Calculated properties

compound; space group; case; functional; calculated band gap [eV]
MgTi2Ir2; -; (101) film, about 11 Å thick (on the ordered crystal's own axes), with Rh for the outermost Ir; PBEsol; 0.00
Sc3Ru3Ge2Si; P-62m; -; vdW-DF2; 0.00
CoAg3Cu2; C2/m; -; HSE12; 0.00
TaAu5; P-62m; (10-10) surface, 8.5 Å film; HSE12s; 0.00
ordered NbW0.5Mo0.5(110); P4/mmm; slab thickness = 4.5 Å; HSE06; 0.00
TiCo2Al; Imm2; -; HSE06; 0.00
NbAu2(10-10); P6/mmm; slab thickness = 16.0 Å; HSEsol+SOC; 0.00
Au2ZnGeS4; Pmn2_1; -; r2SCAN; 1.24